{"compound": "Si(110) terminated with one H per outermost Si atom", "system": "etch step (*Si)(*SiH)2SiI + I(g) → (*SiH)2SiI2 + *Si• (I• breaking the Si-Si back bond), 1.25 nm² slab cell", "method": "RPBE//r2SCAN+rVV10", "remark": "r2SCAN+rVV10 missed its lab check on barriers; semilocal DFT tends to lower or remove radicals' barriers", "reaction barrier with respect to the adsorbed reactant [eV]": 0.90, "energy barrier for the back reaction [eV]": 0.59}
{"compound": "Ge(100)-(2×1), with one H on each dimer atom", "system": "etch step (*Ge)Ge(OH)3 + H2O(g) → *GeH + Ge(OH)4(g) (H2O breaking the last Ge-Ge back bond; once the site has reacted with 2 H2O), 1.28 nm² cell", "method": "rev-vdW-DF2//r2SCAN+rVV10", "remark": "r2SCAN+rVV10 missed its lab check on barriers", "reaction barrier measured from the adsorbed initial state [eV]": 1.56, "transition-state energy relative to the separated reactants [eV]": 1.12}
{"compound": "bixbyite-structure Y2O3(111) after fluorination, 9.3 F·nm⁻²", "system": "etch step *YF3 + HF(g) → *YF3-F + H (on 1 O), where F is shared with Y (HF splitting its H-F bond), A_cell = 1.94 nm²", "method": "rev-vdW-DF2//r2SCAN+rVV10", "remark": "not checked against measurements; the surface has many forms, and lower ones may exist", "reaction barrier measured from the adsorbed initial state [eV]": 1.00, "transition-state energy relative to the separated reactants [eV]": 0.23, "energy barrier for the reverse reaction [eV]": 0.11}
{"compound": "clean GaP(110) surface", "system": "etch step *PH2 + *PH → *P + PH3(g) (PH3 forming from PH2 and a neighbouring PH; once the site has reacted with 3 HCl), A_cell = 1.25 nm²", "method": "r2SCAN+rVV10", "remark": "not checked against measurements; the initial surface may have a lower form", "activation energy [eV]": 1.86}
{"compound": "vitreous Hf2Si2O5N2", "system": "reaction Hf-O + NH3 → Hf-NH2 + H-O of one molecule with one Hf-O bond, via the lowest-energy TS located among the bonds studied", "method": "rev-vdW-DF2 on r2SCAN+rVV10 geometries", "remark": "barely checked against measurements; a learned potential made the glass; probably about 0.2 eV too low, to judge by coupled cluster on molecules; the search is unsure in glasses with a metal; includes the molecule's move from another atom, where it may react more easily", "activation energy E_a from the lowest-energy pre-reaction state at the bond [eV]": 0.30}
{"compound": "bare InN(000-1)-2×2 surface with In adatoms", "system": "reaction CH4(g) → CH3* + H* (dissociative adsorption; CH3 goes to the In adatom and H to the N rest atom) at an adatom and the nearest rest atom (bare In and bare N), in-plane supercell area 1.30 nm²", "method": "rev-vdW-DF2//r2SCAN+rVV10", "remark": "r2SCAN+rVV10 missed its lab check on barriers; a spin crossing wasn't calculated", "activation energy with respect to the adsorbed reactant [eV]": 0.58, "transition-state energy relative to the separated reactants [eV]": 0.42, "activation energy for the back reaction [eV]": 2.44, "energetic span of the reaction path (largest rise from any state to a later one) [eV]": 0.58}
{"compound": "hydroxylated α-Al2O3(0001), with 5.1 terminal OH and 5.1 bridging OH per nm²", "system": "etch step *Al + *OH + HCl(g) + H2O(g) → *Al-Cl + H2O(g) + H2O(g) (HCl turning OH into H2O, with H2O as the proton's relay), 1.37 nm² cell", "method": "rev-vdW-DF2//r2SCAN+rVV10", "remark": "not checked against measurements; a higher saddle may lie on the way; the saddle covers only a later part of the step", "activation energy relative to the start of the reaction path [eV]": 0.28, "transition-state energy relative to the separated reactants [eV]": -1.66, "effective barrier (largest energy rise from an earlier to a later state along the pathway, including desorption) [eV]": 1.73}
{"compound": "(-111) surface of monoclinic HfO2, hydroxylated with 2.3 terminal and 2.3 bridging OH plus 2.3 H2O per nm²", "system": "reaction O-H* + Si2Cl6 → O-Si(SiCl3)Cl2* + HCl (first ligand exchange; SiCl3 = trichlorosilyl), A_cell = 1.31 nm²", "method": "rev-vdW-DF2//r2SCAN+rVV10", "remark": "r2SCAN+rVV10 missed its lab check on barriers; other bonds change too; the saddle covers only part of the step", "activation energy (from an intermediate) [eV]": 0.26, "transition-state energy relative to the separated reactants [eV]": -0.34, "ΔE‡_rev (from an intermediate) [eV]": 0.96, "effective barrier with desorption included (largest climb from any state to a later one along the reaction path) [eV]": 0.71}
{"compound": "clean InAs(110) surface", "system": "reaction SbH3(g) → SbH2* + H* (dissociative adsorption; SbH2 goes to the In atom and H to the As atom) at two bonded surface atoms (bare In and bare As), in-plane supercell area 1.57 nm²", "method": "r2SCAN+rVV10", "remark": "this method missed its lab check on barriers", "activation energy with respect to the adsorbed reactant [eV]": 1.03, "transition-state energy relative to the separated reactants [eV]": 0.42, "activation energy for the back reaction [eV]": 1.01}
{"compound": "clean (001)-oriented slab of monoclinic ZrO2", "system": "etch step SF4(g) → 2 F (each on 2 Zr) + SF2 (on 1 O), with the surface's Zr-O parted (SF4 breaking its S-F bond), 1.07 nm² slab cell", "method": "r2SCAN+rVV10", "remark": "not checked against measurements; no saddle was found; the surface is metastable, as it has a lower form", "activation energy from the initial state [eV]": 0.00}
{"compound": "amorphous Si42C10O64 cell representing H-free SiOC with 9 at.% C", "system": "reaction Si-C + CH3OH → Si-OCH3 + H-C of one molecule with one Si-C bond, via the lowest-energy TS located among the bonds studied", "method": "r2SCAN+rVV10", "remark": "barely checked against measurements; the glass is a bond-switching model; probably about 0.2 eV too low, to judge by coupled cluster on molecules", "activation energy E_a from the lowest-energy pre-reaction state at the bond [eV]": 0.73}
{"compound": "β-phase Si3N4 (0001) surface functionalized with NH2 at 6.0 groups/nm² and NH at 6.0 groups/nm²", "system": "etch step (*N)2SiF2 + PF3(g) → (*N)SiF3 + *N(PF2) (PF3 breaking the Si-N back bond; once the site has reacted with 1 HF; the site also has a dative bond to *NH2), A_cell = 1.50 nm²", "method": "RPBE//r2SCAN+rVV10", "remark": "r2SCAN+rVV10 missed its lab check on barriers; other bonds change too", "reaction barrier measured from the adsorbed initial state [eV]": 3.08, "transition-state energy relative to the separated reactants [eV]": 3.10, "ΔE‡_rev (from an intermediate) [eV]": 1.48}
{"compound": "H-covered GaN(0001)", "system": "reaction N2H4(g) + H* → N2H3* + H2(g) (exchange with a surface group; the molecule's H atom bonds to the surface group's H atom, and the rest of the molecule stays on the surface) at a surface Ga atom, H on three top atoms in four, 1.05 nm² cell", "method": "rev-vdW-DF2//r2SCAN+rVV10", "remark": "not checked against measurements", "transition-state energy relative to an intermediate [eV]": 1.61, "transition-state energy relative to the separated reactants [eV]": -0.46, "backward barrier from an intermediate [eV]": 1.12}
{"compound": "GaF3(01-12) with one added GaF3 unit", "system": "ligand transfer F* + SiCl2(CH3)2 → Cl* + SiFCl(CH3)2, which hands Cl to the added Ga atom (originally bonded to 6 F), 2.01 nm² slab cell", "method": "ωB97M-V//r2SCAN+rVV10", "remark": "r2SCAN+rVV10 missed its lab check on barriers; a bond has opened before the start, over an unknown barrier; a higher saddle may lie on the way; the barrier may be largely the molecule's release from another site", "reaction barrier with respect to the adsorbed reactant [eV]": 1.22, "transition-state energy relative to the separated reactants [eV]": 0.19, "transition-state energy relative to the adsorbed products [eV]": 0.60}
{"compound": "F-terminated diamond(100)-(2×1), one F per dimer atom", "system": "etch step (*C)2(*CF)CF + HF(g) → (*C)(*CF)CF2 + *CH (HF breaking the C-C back bond), A_cell = 1.01 nm²", "method": "HSE06-D3(BJ)//r2SCAN+rVV10 with a CCSD(T) cluster correction", "remark": "r2SCAN+rVV10 missed its lab check on barriers", "reaction barrier measured from the adsorbed initial state [eV]": 7.56, "transition-state energy relative to the separated reactants [eV]": 7.50, "energy barrier for the reverse reaction [eV]": 2.55, "overall E_a (max. rise from any state to a later state) [eV]": 7.56}
{"compound": "clean (111) surface of Cu", "system": "reaction NH2* → NH* + H* (ligand's decomposition on a metal; following NH3 → NH2* + H), in-plane supercell area 0.88 nm²", "method": "r2SCAN+rVV10", "remark": "not checked against measurements", "activation energy [eV]": 1.42, "activation energy for the back reaction [eV]": 0.96}
{"compound": "clean w-ZnO(10-10)", "system": "reaction SiH2(NEt2)2 → SiH2(NEt2)* + NEt2* (dissociative adsorption), in-plane supercell area 1.34 nm²", "method": "rev-vdW-DF2//r2SCAN+rVV10", "remark": "r2SCAN+rVV10 missed its lab check on barriers; a higher saddle may lie on the way; crowded by its periodic images; the saddle may be that of another motion", "activation energy with respect to the adsorbed reactant [eV]": 0.90, "transition-state energy relative to the separated reactants [eV]": -1.71, "activation energy for the back reaction [eV]": 0.01}
{"compound": "amorphous SiO2 with a surface OH concentration of 4.1 × 10¹⁴ cm⁻²", "system": "etch step (*O)SiF3 + HF(g) + NH3(g) → *OH + NH3(g) + SiF4(g) (HF breaking the last Si-O back bond, with NH3 as the proton's relay; once the site has reacted with 1 HF), initial bond lengths at one Si site: Si–F 1.56, 1.57, 1.57 Å, Si–O 1.59 Å, cell area 1.45 nm²", "method": "ωB97M-V//r2SCAN+rVV10", "remark": "r2SCAN+rVV10 missed its lab check on barriers; a barrierless path may exist; a higher saddle may lie on the way; one patch of a glass that a learned potential made; one site of one small amorphous model; the saddle covers only a later part of the step; the surface is metastable, as it has a lower form", "activation energy from the initial state [eV]": 0.56, "transition-state energy relative to the separated reactants [eV]": -0.95}
{"compound": "clean InP(110) surface", "system": "reaction H2O(g) → OH* + H* (dissociative adsorption; OH goes to the In atom and H to the P atom) at two bonded surface atoms (bare In and bare P), A_cell = 1.47 nm²", "method": "r2SCAN+rVV10", "remark": "this method missed its lab check on barriers", "ΔE‡ relative to the adsorbed reactants [eV]": 1.42, "transition-state energy relative to the separated reactants [eV]": 0.43, "ΔE‡_rev (from an intermediate) [eV]": 0.16}
{"compound": "H-terminated Ge(001)-(2×1) except at the reaction site", "system": "reaction SiH3Cl(g) → SiH2Cl* + H* (dissociative adsorption; SiH2Cl goes to the Ge atom and H to the Sn atom) at the two atoms of one dimer (bare Ge and bare Sn), in-plane supercell area 2.56 nm²", "method": "rev-vdW-DF2//r2SCAN+rVV10", "remark": "r2SCAN+rVV10 missed its lab check on barriers", "activation energy with respect to the adsorbed reactant [eV]": 0.98, "transition-state energy relative to the separated reactants [eV]": 0.56, "activation energy for the back reaction [eV]": 1.55, "energetic span of the reaction path (largest rise from any state to a later one) [eV]": 0.98}
{"compound": "hydrogenated amorphous carbon (a-C:H) with 36% H (modelled as C96H54)", "system": "reaction C-C + HBr → C-Br + H-C of one molecule with one C-C bond, at one 1.58 Å bond picked for a low transition state, with the attacked C bonded to 4 C, and the leaving C to 1 H and 2 C at angles of 110° and 125° to the bond", "method": "r2SCAN+rVV10", "remark": "barely checked against measurements; the glass is a bond-switching model; probably about 0.2 eV too low, to judge by coupled cluster on molecules; the molecule is no longer intact at the start; a higher saddle may lie on the way", "activation energy E_a from the lowest-energy pre-reaction state at the bond [eV]": 1.83}
{"compound": "clean GaP(110) surface", "system": "reaction As (adatom) + P (top layer) → As (top layer) + P (adatom) (an adatom's exchange into the top layer), in-plane supercell area 1.25 nm²", "method": "RPBE//r2SCAN+rVV10", "remark": "not checked against measurements", "activation energy [eV]": 0.92, "activation energy for the back reaction [eV]": 0.59}
{"compound": "clean TiN(100)", "system": "reaction GaMe3 → GaMe2* + Me* (dissociative adsorption), in-plane supercell area 1.16 nm²", "method": "r2SCAN+rVV10", "remark": "this method missed its lab check on barriers; its electronic state is in doubt; the saddle may be that of another motion", "activation energy with respect to the adsorbed reactant [eV]": 1.38, "transition-state energy relative to the separated reactants [eV]": -0.19, "activation energy for the back reaction [eV]": 0.72, "energetic span of the reaction path (largest rise from any state to a later one) [eV]": 1.38}
{"compound": "adsorbate-free Al(111)", "system": "etch step CF4(g) → CF2 (on 1 Al) + 2 F (each on 1 Al) (CF4 breaking its C-F bond), 1.10 nm² slab cell", "method": "r2SCAN+rVV10", "remark": "not checked against measurements", "reaction barrier with respect to the adsorbed reactant [eV]": 1.25, "transition-state energy relative to the separated reactants [eV]": 1.10, "energy barrier for the back reaction [eV]": 2.90, "effective barrier, defined as the largest rise from any state to a later state [eV]": 1.25}